DFT results

NO adsorbed on bare Cu2O(111) (coverage 0.81 per nm², intact) was studied in r2SCAN+rVV10 (remark: distant slab atoms move, so it may depend on the cell's size; the surface is metastable, as it has a lower form), where its shortest bond from adsorbate N to surface Cu equals 1.79 Å and its largest change in N-O bond length on adsorption equals 0.020 Å.